First-principles data

Q: What does r²SCAN shifted to the HSE06 gap with spin–orbit coupling give for BeZnTe₂ in Pna2₁?
A: The calculated onset above band gap is 0.72 eV, the onset of direct absorption at 10 per μm is 3.70 eV, the direct absorption at 589 nm is 0.00 per μm and the efficiency of an ideal solar cell 0.5 μm thick by direct absorption is 2.6 %.

Q: What does r2SCAN give for AlGa₂Co₃ in P4/mmm?
A: The net magnetic moment is 0.0 μB per atom.